First-principles data

1. Pt2In3 (P-3m1), -3% strain applied along the [0001] axis: vdW-DF-cx calculated E_g 0.00 eV
2. HfZr2STe5 (Cm): HSE06+D3(BJ) calculated E_g 0.00 eV
3. SrO (P63/mmc), (11-20) in-plane biaxial strain of +1%: HSE06 calculated E_g 4.47 eV; vs measured: unstrained SrO (Fm-3m): band gap 6.0 eV
4. Se (C2/m): rVV10 calculated E_g 0.00 eV; vs measured: Se (hexagonal, P3121): band gap 1.74 eV (300 K, direct)
5. SrCu2O3 (Pmmn), at 5 gigapascals: PBEsol calculated E_g 0.00 eV
6. Nb2Re2S5Te3 (P3m1), (0001) in-plane biaxial strain of +1%: r²SCAN+D3(BJ) calculated E_g 0.00 eV
7. Pd2TeSe3 (Pc), +1.5% biaxial strain in the (010) plane, other dimensions held: EV93 calculated E_g 0.00 eV
8. Ti3Co3RhAl (C2221): EV93 calculated E_g 0.00 eV